Q: What does r2SCAN give for RbPbSbO4 (P21/m)?
A: The b-axis electron effective mass is 0.73 mₑ, the electron effective mass at 2° from [101̄] is 0.91 mₑ and the electron effective mass at 9° from [101] is 1.5 mₑ.

Task: estimate the r2SCAN+rVV10 result for Cs₂LiSrCl₅ (Cmc2₁).
Answer: electron effective mass along a 0.43 mₑ, conduction-band effective mass along c 0.55 mₑ and b-axis electron effective mass 0.66 mₑ

Task: estimate the r2SCAN result for KCd(OCN)₃ (Pnma).
Answer: b-axis electron effective mass 0.69 mₑ, electron effective mass along a 0.83 mₑ and conduction-band effective mass along c 0.89 mₑ

Task: estimate the r2SCAN result for ordered TiRhSb₀.₅As₀.₅ (Pm).
Answer: electron effective mass at 4° from [101] 0.67 mₑ, electron effective mass at 4° from [101̄] 0.77 mₑ and b-axis electron effective mass 0.78 mₑ

Q: What does r2SCAN+rVV10 give for C₁₆H₁₉NO₂S (P1̄)?
A: The effective electron mass at 18° to the a direction is 11 mₑ, the electron effective mass at 17° from [011] is 16 mₑ and the electron effective mass m* along a direction tilted 24° from the reciprocal axis b* is 30 mₑ.

Q: What does r2SCAN+rVV10 give for C₁₄H₈ClCuN₄ (P2/c)?
A: The effective mass of electrons normal to the (100) plane is 2.4 mₑ, the conduction-band effective mass along c is 9.9 mₑ and the b-axis electron effective mass is 18 mₑ.

Q: What does r2SCAN+U give for natisite-type lithium vanadyl silicate?
A: The m_e* (∥ ab) is 14 mₑ and the conduction-band effective mass along c is 10 mₑ.

Q: What does r2SCAN+rVV10 give for Rb2UPu2Se6 (C2/m)?
A: The b-axis electron effective mass is 4.0 mₑ and the electron effective mass along a is 7.3 mₑ.

Task: estimate the r2SCAN+rVV10 result for C₁₁H₁₀Cl₂CuIN₂S₂ (P1̄).
Answer: electron effective mass at 15° from the normal to the ab plane 22 mₑ and electron effective mass at 11° from [110] 45 mₑ

Q: What does r2SCAN+U give for CaV₂O₅ (Cmcm)?
A: The electron effective mass along a is 3.1 mₑ.

Task: estimate the r2SCAN result for NaLi2LaP2 (P-3m1).
Answer: m_e* (∥ ab) 0.45 mₑ and conduction-band effective mass along c 0.91 mₑ

Q: What does r2SCAN+rVV10 give for Cs₂Rb₂OI₂ (I4/mmm)?
A: The m_e* (∥ ab) is 0.35 mₑ and the conduction-band effective mass along c is 0.41 mₑ.

Q: What does r2SCAN+U give for TmMnO₃ (thulium manganite) (P6₃cm)?
A: The m_e* (∥ ab) is 0.73 mₑ and the conduction-band effective mass along c is 14 mₑ.

Task: estimate the r2SCAN+U result for GaVO₃ (P2₁/m).
Answer: electron effective mass along a 1.8 mₑ, electron effective mass perpendicular to the ab plane 8.4 mₑ and b-axis electron effective mass 11 mₑ

Task: estimate the r2SCAN+rVV10 result for InIBr₂ (P1̄).
Answer: electron effective mass at 7° from [111̄] 0.67 mₑ, electron effective mass at 18° from [011] 0.91 mₑ and electron effective mass at 12° from [11̄0] 1.6 mₑ

Q: What does r2SCAN+rVV10 give for Ca2O(OH)2 (P-3m1)?
A: The m_e* (∥ ab) is 0.53 mₑ and the conduction-band effective mass along c is 0.59 mₑ.